Computed values

## O vacancy holding one H in amorphous In-Ti oxide (In:Ti = 5:1), site mean
HSE06 (relaxed in HSE06) results
remark: a learned potential made the glass; not checked against measurements
reaction energy per H for filling the vacancy from H2 gas (negative = favorable), charge state 0 when empty and +1 when filled, Fermi level at the CBM: -0.38 eV

## one H substituting for O in amorphous Ga-Sn-Zn oxide (Ga:Sn:Zn = 1:2:4), site mean
HISS results
remark: a learned potential made the glass; not checked against measurements
reaction energy per H for filling the vacancy from H2 gas (negative = favorable), charge state 0 when empty and +1 when filled, Fermi level at the CBM: -0.42 eV
reaction energy per H for filling the vacancy from H2 gas (negative = favorable), charge state +2 when empty and +1 when filled, Fermi level at the CBM: -1.36 eV

## an O vacancy holding one H in amorphous Ga-Sn oxide (Ga:Sn = 1:1), mean over sites
HISS results
remark: a learned potential made the glass; not checked against measurements
reaction energy per H for filling the vacancy from H2 gas (negative = favorable), charge state 0 when empty and +1 when filled, Fermi level at the CBM: 0.04 eV
reaction energy per H for filling the vacancy from H2 gas (negative = favorable), charge state +2 when empty and +1 when filled, Fermi level at the CBM: -0.93 eV

## O vacancy holding one H in amorphous In-W oxide (In:W = 5:1), site mean
HSE06 (relaxed in HSE06) results
remark: a learned potential made the glass; not checked against measurements
reaction energy per H for filling the vacancy from H2 gas (negative = favorable), charge state 0 when empty and +1 when filled, Fermi level at the CBM: -0.29 eV

## one H substituting for O in amorphous In-Si-Zn oxide (In:Si:Zn = 3:1:2), site mean
HISS results
remark: a learned potential made the glass; not checked against measurements
reaction energy per H for filling the vacancy from H2 gas (negative = favorable), charge state 0 when empty and +1 when filled, Fermi level at the CBM: -0.04 eV
reaction energy per H for filling the vacancy from H2 gas (negative = favorable), charge state +2 when empty and +1 when filled, Fermi level at the CBM: -0.97 eV